DFT results

Q: What does r2SCAN give for Rh5AuIn4 (P4/mmm)?
A: The hyperbolic spectral bandwidth Δ(ħω) is 0.00 eV and the average interband contribution to Im(ε) in the 800–2500 nm range is 33.